Computed values

Crystal; Method; Areal energy density of the interface [J/m2]
scandium monosilicide on top of silicon(110), with segregated In; r²SCAN; 1.06
WNi4 on top of SiGe(001); r²SCAN; -0.14
thulium on top of β-Ga2O3(-201); r²SCAN; -5.91
VB on CdS(0001); r²SCAN; 1.59
lanthanum monosilicide on top of cadmium selenide (0001); r²SCAN; -1.87
Sc3Si5 on SiGe(001); r²SCAN; 1.11
gold diantimonide on top of 3C-SiC(001); r²SCAN; 1.34
VAu2 on InAlAs2(001); r²SCAN; 0.57